DFT results

When the gas-phase reaction TaH5 + H2S → TaH4(SH) + H2 is calculated with r2SCAN-D4//PBE0-D3(BJ) (remark: not checked against measurements; the reactants first form a complex; the barrier from the reactants' complex may be much higher), the enthalpy of activation at 298 K (one step, relative to separated reactants) is -35.3 kJ mol⁻¹.
We ran optB88-vdW//r2SCAN+rVV10 on the reaction Mo(CO)6 → Mo(CO)5* + CO* at a full inhibitor layer of pyrrole (bound by pyrrole → C4H4N* + ½ H2; 4.6 per nm²) on clean molybdenum (110) surface (surface cell area 1.54 nm²) (remark: not checked against measurements; a structure isn't fully relaxed; from a constrained structure, not a true saddle) and found that its transition-state energy relative to the separated reactants is 3.30 eV, its energy barrier with respect to the adsorbed state is 4.00 eV and its ΔE_TS, inhibited minus uninhibited surface, each at its best site is 7.61 eV.
We ran rev-vdW-DF2 on the conversion of adsorbed NH3 and adsorbed oxygen into adsorbed NH2 and adsorbed OH on W(110) and found that its d_TS(N-H), breaking bond is 1.93 Å, its hydrogen-oxygen distance in the activated complex (bond being formed) is 1.01 Å, its ν‡ (magnitude of the imaginary frequency, fixed slab) is 221 cm⁻¹, its Q_ads^TS (Bader, net) is -1.11 e and its zero-point vibrational energy correction to the forward reaction barrier is -0.10 eV.
We ran one-shot HSE06 on r2SCAN+rVV10 orbitals and geometries on a free-standing Hf0.5Zr0.5O2 slab (parent phase: polar orthorhombic Pca21, orientation: (011), cation layers: 8) (c-axis polarization, plane-by-plane Hf/Zr alternation, 1 extra Cl⁻ on the + surface and as many extra H⁺ on the − surface per 37 Å² cell) (remark: not checked against measurements; sensitive to the arrangement of H; the k-mesh can miss a band edge) and found that its ionization energy at the positive polar face is 9.09 eV, its ionization potential (IP) of the negative polar face is 6.44 eV, its E_vac − E_CBM at the positive polar face is 4.03 eV, its EA (negative polar face) is 1.37 eV and its calculated band-gap energy (counting any surface states) is 5.07 eV.
When gaseous Se(SiH3)Cl (name: chloro(silyl)selenium) is calculated with binary-encounter-Bethe (BEB) theory on Hartree-Fock orbitals with an ωB97M-V threshold (remark: not checked against measurements), the peak electron-impact TICS is 11.5 Å² and the electron energy E_max at peak ionization cross section is 62 eV.
We ran CCSD(T)//ωB97X-D3(BJ) on gaseous SeH(NHMe) (name: hydrido(methylamido)selenium) (remark: not checked against measurements) and found that its vertical ionization potential is 9.14 eV, its adiabatic ionization energy is 8.08 eV, its adiabatic EA (anion relaxes to weakly associated fragments) is 0.36 eV and its anion VDE (anion is a weakly bound complex of fragments) is 2.57 eV.
When the reaction SiMe3(NMe2) → SiMe3* + NMe2* (dissociative adsorption) on TiN(100) clean surface (1.16 nm² supercell) is calculated with r2SCAN+rVV10, the Bader net atomic charge on the reacting Ti atom, transition state is 1.91 e, the Bader net atomic charge on the reacting Si atom, transition state is 2.90 e and the Bader net atomic charge on the reacting N atom, transition state is -1.36 e.
When SiH2(NHtBu)2 adsorbed on bare C54-TiSi2(001) (coverage 0.64 per nm², reacted: split into SiC8H21N2 (on Si and Ti) and H (on Si), 1 Si-H bond opened) is calculated with optB88-vdW (remark: not checked against measurements; the product may have another structure in this method; the thin slab distorts; the surface is metastable, as it has a lower form; other products may be lower), the energy of reactive adsorption from the gas phase, negative for exothermic adsorption is -2.35 eV.
When Ge_Mo in MoSi2 (molybdenum disilicide) in I4/mmm (rich limits from the elemental reference phases or the onset of spontaneous vacancy formation, neglecting secondary compound phases) is calculated with r2SCAN meta-GGA (remark: not checked against measurements; may not be converged with the cell's size), the solution energy of Ge under Mo-rich conditions, relative to bulk Ge is 6.28 eV and the solution energy of Ge under Si-rich conditions, relative to bulk Ge is 4.87 eV.
We ran HSE06 on r2SCAN geometries on a Ga atom (with a share of the trapped electrons; neighbours O at 1.86, 1.87 and 1.90 Å; nearest metal Ga at 2.42 Å; 2.09 Å from the defect) at an O vacancy (charge 0; the missing O was bonded to 4 Ga; nearest metals Ga at 1.8 Å, Ga at 2.1 Å, Ga at 2.3 Å, Ga at 2.3 Å and Ga at 3.2 Å) in amorphous indium gallium oxide with an atomic In:Ga ratio of 1:2 (remark: such values missed their lab check; a learned potential made the glass) and found that its ⁷¹Ga quadrupolar coupling constant C_Q is 9.9 MHz and its electric field gradient asymmetry parameter is 0.14.
We ran DD-RSH-CAM on O_i in alpha-aluminum trifluoride (remark: a lower state may be missing; the carriers may be the host's own; a charge may not be stable; the host's gap may be too wide; this method missed its lab check) and found that its double donor level (2+/+) above E_v is 2.19 eV and its double donor level (2+/+) below E_c is 13.32 eV.
When amorphous indium gallium oxide (In:Ga = 3:1 in atomic ratio) with interstitial oxygen (at a site where it rests at charge 0 as a peroxide ion, with O bonded to In at 2.18 Å, In at 2.20 Å, In at 2.37 Å, and O bonded to Ga at 2.14 Å, In at 2.19 Å) is calculated with DD-PBE0 (remark: a learned potential made the glass; not checked against measurements, and a related check on crystals missed; a single hole may be bound too weakly; one site in one model), the effective electron correlation energy (U) is -1.58 eV.
We ran HSE06-D3//r2SCAN+rVV10 on MoOCl4 adsorbed on Si(100)-(2×1), with one OH and one H on each dimer, and every OH on the same side of the row (coverage 0.85 per nm², reacted: split into MoCl4 (on O) and O (on Si), 1 Mo-O bond opened) (remark: not checked against measurements; other products may be lower) and found that its energy of reactive adsorption from the gas phase, negative for exothermic adsorption is -3.48 eV.
We ran PBEsol on HSE06 geometries on interstitial N in 4H-SiC in P63mc (4H polytype, charge +2, spin 1/2, about Cs symmetry, nucleus: Si with 3 C at 1.83 to 1.86 Å and 1 N at 1.84 Å, 1.84 Å from the atom with the most spin, mean of 2 alike) (remark: the isotropic part lacks core polarization) and found that its isotropic ²⁹Si hyperfine parameter A_iso is 5.55 MHz and its ²⁹Si anisotropic hyperfine parameter b (with A∥ = a + 2b) is -0.47 MHz.
We ran r2SCAN-D4/SMD//B3LYP-D4 with no outer waters on the aqueous conversion of [Ce(NH3)(H2O)8]³⁺ (tricapped trigonal prismatic, doublet) to [Ce(NH3)(H2O)7]³⁺ (square antiprismatic, doublet) (balanced with H2O(l)) (remark: not checked against measurements; Ce's f orbital was held fixed, which can move it by several kJ/mol) and found that its ΔG°(25 °C) is -3.0 kJ mol⁻¹.
When an O atom (bonded to 1 Ga and 2 Zn; 3.85 Å from the defect) at interstitial H (charge +1; as a hydroxyl; nearest metals Zn at 2.3 Å, Zn at 2.5 Å, In at 2.7 Å, Ga at 2.9 Å and Ga at 3.0 Å) in amorphous oxide with a metal composition of In:Ga:Zn = 2:2:1 is calculated with r2SCAN meta-GGA (remark: not checked against measurements; a learned potential made the glass; includes a lasting rearrangement of the glass; without the cell's charged background, about 0.2 eV higher per unit of positive charge; with the core hole its sign may differ), the O 1s XPS binding energy shift (initial-state approximation) referenced to the mean of all O sites in the defect-free film is -0.07 eV and the O 1s binding energy shift without final-state effects, relative to the same atom in the absence of the defect is 0.11 eV.
When Ni3Te2 (nickel telluride) in P2_1/m (relaxed using the r2SCAN functional, b the shortest axis and c the longest) is calculated with DFT (PBEsol), the ρλ (constant λ, from direction-averaged σ) is 15.6 ×10⁻¹⁶ Ω m².
When Be on Mg's site in MgO in Fm-3m (neutral, Be relaxed off the site, 1e20 defects/cm³, 300 K, relaxation-time approximation) is calculated with PBEsol (partly with r2SCAN force constants) + T-matrix and Boltzmann transport (remark: the same calculation in r2SCAN missed its lab check), the phonon frequency f_50 at 50% of the accumulated κ_ph is 5.7 THz and the phonon mean free path (MFP) at which cumulative κ reaches 50% of the total is 30 nm.
We ran r2SCAN meta-GGA on an O atom (bonded to 2 Ga and 1 Zn; to 2 Ga and 2 Zn without the defect; 3.96 Å from the defect) at interstitial H (charge -1; as H on metal; nearest metals In at 1.8 Å, In at 1.9 Å, Zn at 2.8 Å, Zn at 3.0 Å and Zn at 3.3 Å) in reduced-density amorphous InGaZnO4 (ρ = 5.24 g cm⁻³) (remark: such values missed their lab check; a learned potential made the glass; usually not the lowest form at this charge; includes a lasting rearrangement of the glass) and found that its electric quadrupole coupling constant C_Q of the O-17 nucleus is 5.48 MHz and its electric field gradient asymmetry parameter is 0.48.
We ran ωB97M-V//ωB97X-D3(BJ) on gaseous Rh(EtCp)2 (name: bis(ethylcyclopentadienyl)rhodium) and found that its multiplicity of the most stable spin state is 2.
When CH3CH2NHCH3* on Ni/Si-terminated NiSi(111) is calculated with RPBE//rev-vdW-DF2 (remark: the same calculation in rev-vdW-DF2 missed its lab check on binding energies), the harmonic Gibbs free energy of adsorption at 10 Pa and 200 °C is 0.68 eV, the harmonic Gibbs free energy of adsorption at 10 Pa and 300 °C is 0.94 eV and the harmonic Gibbs free energy of adsorption at 10 Pa and 400 °C is 1.20 eV.
We ran rev-vdW-DF2//r2SCAN+rVV10 on the etch step (*O)3Si(OH) + H2O(g) + H2O(g) → (*O)2Si(OH)2 + *OH + H2O(g) (H2O breaking the Si-O back bond, with a second H2O as the proton's relay) on α-cristobalite SiO2(101) with 4.9 single Si-OH groups per nm² (1.63 nm² supercell) (remark: r2SCAN+rVV10 missed its lab check on barriers; a better way to the gas may need less; a higher saddle may lie on the way) and found that its overall barrier including desorption (largest rise from any state to a later one) is 1.85 eV.
When a pair of neutral P and Ca atoms in vacuum (lowest-energy electronic state found) is calculated with scalar-relativistic r2SCAN, the E_HOMO at R = 0.45 Å is -1.99 eV, the E_HOMO at R = 0.5 Å is -2.38 eV, the E_HOMO at R = 0.6 Å is -2.95 eV, the E_HOMO at R = 0.7 Å is -3.24 eV, the E_HOMO at R = 0.8 Å is -3.60 eV and the E_HOMO at R = 0.9 Å is -3.12 eV.
When the gas-phase reaction [AlHMe2]2 → 2 AlHMe2 is calculated with a collision-limit estimate on CCSD(T)//PBE0-D3(BJ) (remark: not checked against measurements), the log10(k∞,max/s⁻¹) at 200 °C is 3.4, the log10(k∞,max/s⁻¹) at 300 °C is 6.2 and the log10(k∞,max/s⁻¹) at 400 °C is 8.1.